Calculated properties

CaSiBr (space group P-3m1, no. 164) by PBE => density 2.87 g cm⁻³, energy relative to competing phases 60 meV atom⁻¹, cohesion energy 3.78 eV/atom, N(EF) 0.24 per eV per atom
Sc2TaSn2B4 (space group P-6m2, no. 187) by r2SCAN => density 7.25 g cm⁻³, energy relative to competing phases 93 meV atom⁻¹, cohesion energy 5.95 eV/atom, N(EF) 0.22 per eV per atom
LaNi2Si2 (space group I4/mmm) by r2SCAN => density 6.37 g cm⁻³, energy relative to competing phases -9 meV atom⁻¹, cohesion energy 5.29 eV/atom, N(EF) 0.71 per eV per atom
HfAuAl (space group Pnma) by r2SCAN => density 12.45 g cm⁻³, energy relative to competing phases 29 meV atom⁻¹, cohesion energy 5.07 eV/atom, N(EF) 0.39 per eV per atom
KYO2 (space group P63/mmc, no. 194) by r2SCAN => density 4.15 g cm⁻³, energy relative to competing phases -138 meV atom⁻¹, cohesion energy 5.68 eV/atom
LiMg2Ge (space group Fm-3m, no. 225) by r2SCAN => density 2.86 g cm⁻³, energy relative to competing phases 196 meV atom⁻¹, cohesion energy 2.35 eV/atom, N(EF) 0.49 per eV per atom
LuBeF5 (space group C2/c) by r2SCAN => density 4.50 g cm⁻³, cohesion energy 5.75 eV/atom
Al(SCN)S (space group C2/m) by r2SCAN+rVV10 => density 2.00 g cm⁻³, cohesion energy 4.95 eV/atom
ScMgPd (space group P-62m, no. 189) by r2SCAN => density 5.07 g cm⁻³, energy relative to competing phases 11 meV atom⁻¹, cohesion energy 3.89 eV/atom, N(EF) 0.84 per eV per atom
B33 nickel titanium by r2SCAN => density 6.54 g cm⁻³, energy relative to competing phases -32 meV atom⁻¹, cohesion energy 5.07 eV/atom, N(EF) 0.38 per eV per atom [observed: TiNi (phase not stated): density = 6.5 g/cm³]
CaSnAs (space group Pnma, no. 62) by r2SCAN => density 4.94 g cm⁻³, energy relative to competing phases 153 meV atom⁻¹, cohesion energy 3.45 eV/atom, N(EF) 0.27 per eV per atom
YScCo4Ge2Si2 (space group P4/mmm, no. 123) by r2SCAN => density 6.56 g cm⁻³, energy relative to competing phases 18 meV atom⁻¹, cohesion energy 5.04 eV/atom, N(EF) 0.41 per eV per atom
PdSi3As4 (space group I-42m, no. 121) by r2SCAN => density 4.78 g cm⁻³, energy relative to competing phases 171 meV atom⁻¹, cohesion energy 3.75 eV/atom, N(EF) 0.01 per eV per atom
Cs2NiSb2 (space group Cmcm) by r2SCAN+rVV10 => density 5.17 g cm⁻³, energy relative to competing phases 29 meV atom⁻¹, cohesion energy 2.88 eV/atom
LuAg2In (space group Fm-3m, no. 225) by r2SCAN => density 10.40 g cm⁻³, energy relative to competing phases -24 meV atom⁻¹, cohesion energy 3.47 eV/atom, N(EF) 0.33 per eV per atom
KMgP (space group P4/nmm, no. 129) by r2SCAN => density 2.09 g cm⁻³
SrN2 (space group I4/mmm) by rev-vdW-DF2 => density 4.26 g cm⁻³, energy relative to competing phases 8 meV atom⁻¹, N(EF) 0.50 per eV per atom
Ir5Zn2GeB2 (space group P4/mbm) by r2SCAN => density 15.52 g cm⁻³, energy relative to competing phases 36 meV atom⁻¹, cohesion energy 5.76 eV/atom, N(EF) 0.12 per eV per atom
CaLaSnH (space group P4/nmm) by r2SCAN => density 5.01 g cm⁻³, cohesion energy 3.64 eV/atom, N(EF) 0.062 per eV per atom
LiBiNb2S4 (space group R-3m) by r2SCAN+rVV10 => density 5.91 g cm⁻³, energy relative to competing phases 10 meV atom⁻¹, cohesion energy 5.00 eV/atom, N(EF) 0.09 per eV per atom
Sn2Sb12P7 (space group P-3, no. 147) by r2SCAN => density 5.69 g cm⁻³, energy relative to competing phases 175 meV atom⁻¹, cohesion energy 2.73 eV/atom, N(EF) 0.37 per eV per atom
SmNi2Sb2 (space group P4/nmm, no. 129) by r2SCAN => density 8.71 g cm⁻³, energy relative to competing phases 28 meV atom⁻¹, N(EF) 0.39 per eV per atom
Pt3Pb7 (space group Im-3m, no. 229) by r2SCAN => density 13.28 g cm⁻³, cohesion energy 3.83 eV/atom, N(EF) 0.592 per eV per atom
LaIr4Sn3As9 (space group R3, no. 146) by r2SCAN+rVV10 => density 9.61 g cm⁻³, energy relative to competing phases 1 meV atom⁻¹, cohesion energy 4.88 eV/atom
BiCrS3 (space group R3c) by r2SCAN+rVV10 => density 5.70 g cm⁻³, energy relative to competing phases 92 meV atom⁻¹, cohesion energy 3.77 eV/atom
LiAcSb2Se (space group P21/m, no. 11) by r2SCAN+rVV10 => density 6.85 g cm⁻³, cohesion energy 3.99 eV/atom, N(EF) 0.105 per eV per atom
LiYZnPo3 (space group Cmc21, no. 36) by r2SCAN+rVV10 => density 6.70 g cm⁻³, energy relative to competing phases 62 meV atom⁻¹, cohesion energy 3.36 eV/atom
LiHf2TiN4 (space group I-4m2, no. 119) by r2SCAN => density 9.22 g cm⁻³, cohesion energy 6.52 eV/atom, N(EF) 0.16 per eV per atom
BiSnSe2Br (space group C2/m, no. 12) by r2SCAN+rVV10 => density 6.27 g cm⁻³, energy relative to competing phases 41 meV atom⁻¹, cohesion energy 3.11 eV/atom
YAuSi (space group P63/mmc) by PBE => density 8.34 g cm⁻³, energy relative to competing phases -70 meV atom⁻¹, cohesion energy 4.78 eV/atom, N(EF) 0.45 per eV per atom
CaAgSn (space group P63mc, no. 186) by r2SCAN => density 6.03 g cm⁻³, cohesion energy 3.25 eV/atom, N(EF) 0.428 per eV per atom
Hg2Nb2O7 (space group Ima2) by r2SCAN => density 8.02 g cm⁻³, energy relative to competing phases -13 meV atom⁻¹, cohesion energy 5.07 eV/atom